DFT results

hydrogenated amorphous silicon carbide (SiC:H) with 42% H (modelled as Si40C44H60), reaction Si-H + NH3 → Si-NH2 + H2 of one molecule with one Si-H bond, lowest found in a search over such bonds by r2SCAN on r2SCAN+rVV10 geometries (remark: barely checked against measurements; the glass is a bond-switching model; probably about 0.2 eV too low, to judge by coupled cluster on molecules) => transition-state energy relative to the gas-phase molecule and pristine glass 1.30 eV
α-cristobalite SiO2(101) terminated by 4.9 non-geminal single silanol groups per nm², reaction O-H* + SiH2(NHtBu)2 → O-SiH2(NHtBu)* + tBuNH2 (first ligand exchange), 1.63 nm² supercell by HSE06-D3(BJ)//r2SCAN+rVV10 (remark: not checked against measurements) => energy of adsorption before reaction, with negative values for bound states -1.20 eV, reaction energy ΔE, separated reactants → separated products -1.25 eV, E_rxn with the gaseous product still adsorbed, relative to the separated reactants -1.77 eV, desorption energy E_des (gaseous product) 0.52 eV
substrate-free HfO2 film with a thickness of 8 cation layers, cut parallel to the (110) plane of the polar Pca21 crystal, polar axis ∥ c, 3 O removed and 3 NH put in instead at each surface of a 36 Å² cell by r2SCAN+rVV10 (remark: not checked against measurements) => layer-averaged cation Bader charge (cation layer 1 from the surface, mean of top and bottom) 2.50 e, layer-averaged cation Bader charge (cation layer 2 from the surface, mean of top and bottom) 2.59 e, layer-averaged cation Bader charge (cation layer 3 from the surface, mean of top and bottom) 2.65 e, layer-averaged cation Bader charge (cation layer 4 from the surface, mean of top and bottom) 2.66 e
bond scission of adsorbed CH3C(O)O that gives CH2C(O)O* and H* on molybdenum (111) by optB88-vdW//rev-vdW-DF2 (remark: not checked against measurements) => ΔE_r (each adsorbed species calculated separately) -0.30 eV
dissociative electron attachment to gas-phase NbH4 yielding NbH3⁻ + H by PBE0-D3(BJ)//ωB97X-D3(BJ) (remark: not checked against measurements) => minimum energy thermochemically required for the reaction at 0 K 1.24 eV
individual Ru atom on the (0001) surface of Zn by RPBE (remark: the same calculation in r2SCAN+rVV10 missed its lab check on barriers; the adatom is partly embedded, or the surface buckles under it) => minimum activation energy for surface diffusion by hopping 0.917 eV
bond scission of adsorbed CHNH that gives CNH* and H* on tungsten (110) by optB88-vdW//rev-vdW-DF2 (remark: not checked against measurements) => ΔE_r (each adsorbed species calculated separately) 0.02 eV
(21-31) twin grain boundary in AlB2-structured TiB2 by LDA + Landauer transport (remark: the same calculation in r2SCAN missed its lab check on pure metals' clean boundaries; its magnetic state is unsure) => specific resistance 4.81 fΩ m², average electron reflection coefficient 62.2 %, area-normalised Landauer conductance, G/A 0.1292 ×10¹⁵ S/m²
4H-SiC(0001), with one H on each top Si atom, etch step (*C)3SiF + HF(g) → (*C)2SiF2 + *CH (HF breaking the Si-C back bond), 0.98 nm² cell by transition-state theory on r2SCAN+rVV10 (remark: this method missed its lab check on barriers; on the hexagonally stacked one of this polytype's two terraces) => base-10 logarithm of the reaction rate in s⁻¹ per unoccupied site, starting from the gaseous reactant at 1 Torr and 25 °C -35.2, base-10 logarithm of the reaction rate in s⁻¹ per unoccupied site, starting from the gaseous reactant at 1 Torr and 250 °C -19.1, base-10 logarithm of the reaction rate in s⁻¹ per unoccupied site, starting from the gaseous reactant at 1 Torr and 600 °C -10.4, log₁₀[k(25 °C)/s⁻¹] for reaction from the adsorbed complex -29.7, log₁₀[k(250 °C)/s⁻¹] for reaction from the adsorbed complex -12.2
bare (111) surface of Cu2O, ordered monolayer of the sulfonic acid C18H38O3S (R-SO3H → RSO3* + H*, R = octadecyl, H* on a surface anion), 4.84 molecules/nm², 3 per cell by rev-vdW-DF2 (remark: this kind of calculation missed its lab check; such tilts were far too large; a non-stoichiometric surface may be more stable; not every molecule is bonded to the surface; protons moved, so the layer isn't quite the equation's product; includes a rearrangement of the surface) => average tail tilt angle from the surface normal 32 deg
the reaction CH3CN* → CH2CN* + H* on Ni(111) by RPBE//rev-vdW-DF2 => reaction barrier measured from the adsorbed reactant 1.11 eV, apparent activation energy relative to the gas-phase reactant 0.57 eV
gas-phase ligand exchange between Ga(C2H5)3 and Si2H6 to form GaH(C2H5)2 and CH3CH2SiH2SiH3 by transition-state theory with Eckart tunneling on ωB97M-V//ωB97X-D3(BJ) (remark: not checked against measurements) => log10 per-collision reaction probability (HPL, 100 °C) -21.0, log10 per-collision reaction probability (HPL, 200 °C) -17.8, log10 per-collision reaction probability (HPL, 300 °C) -15.7, log10 per-collision reaction probability (HPL, 400 °C) -14.2